Calculated properties

crystal & symmetry & functional & result \\
\hline
tetragonal Co₂IrPd₇ & P4/mmm, no. 123 & r²SCAN & magnetic moment 0.77 μB per atom \\
(113)-oriented tetragonal Ti₂Os₄AlSb surface & P4/mmm, no. 123 & r²SCAN & surface energy 2.67 J/m² \\
rhombohedral Y₅Bi₂Te₄ & R-3m, no. 166 & r²SCAN+rVV10 & volume 32.4 Å³ per atom \\
hexagonal ZrVZn₄ & P6₃mc, no. 186 & r²SCAN & magnetic moment 0.46 μB per atom \\
(10-11)-oriented hexagonal YTaN₂ surface & P6₃/mmc, no. 194 & r²SCAN & work function 3.26 eV \\
CsHf8N10 & R-3m & HSE & calculated band gap 0.00 eV \\
tetragonal NaTaO₂(SO₄) & I4/mcm, no. 140 & r²SCAN & mean surface energy of the equilibrium shape 0.41 J/m²; share of the equilibrium shape on its main form of face 76 %; flatness of the equilibrium shape 1; elongation of the equilibrium shape 1.62; formation energy of a 5 nm particle -2.197 eV per atom \\
RbNaPbTiO4 & R3 & r²SCAN & magnetic moment 0.00 μB per atom \\
monoclinic ZnBeAlPN₄ & P2₁/c, no. 14 & DD-r²SCANH with spin-orbit coupling & calculated band gap 6.00 eV \\
rhombohedral ordered ScTe₀.₅Se₀.₅ & R3m, no. 160 & r²SCAN+rVV10 & density 5.49 g/cm³; energy above competing phases 43 meV/atom; cohesive energy 5.01 eV/atom; states at Fermi level 0.12 per eV per atom \\
(110)-oriented tetragonal Zn₁₄AuInS₁₆ surface & I-42m, no. 121 & r²SCAN & surface energy 0.49 J/m² \\
trigonal Be₁₅Al₄O₂₁ & P31m, no. 157 & a fit to the RPA's screening (on r²SCAN's bands) & inverse range of the screening 1.51 Å⁻¹ \\
trigonal Ti₆Ga₂C₃Bi₂ & P-3m1, no. 164 & r²SCAN+rVV10 & magnetic moment 0.00 μB per atom \\
trigonal KTi₈O₈N₄ & P-3m1, no. 164 & r²SCAN & formation energy -2.65 eV per atom \\
trigonal Be₄PoSe₃ & P3m1, no. 156 & r²SCAN+rVV10 & formation energy -0.66 eV per atom \\
(211)-oriented orthorhombic VMo₂Si₆ surface & Immm, no. 71 & r²SCAN & work function 4.20 eV \\